{"compound": "HfSiC2", "space_group": "P3m1", "system": "-2.4% uniaxial strain along [1-100], other dimensions held", "method": "DFT (PBEsol)", "remark": "doubtful", "average electron effective mass [m₀]": 0.34}
{"compound": "ceria (CeO2)", "space_group": "Fm-3m", "system": "+1.5% biaxial strain in the (001) plane, other dimensions held", "method": "WC", "remark": "doubtful", "average electron effective mass [m₀]": 3.40}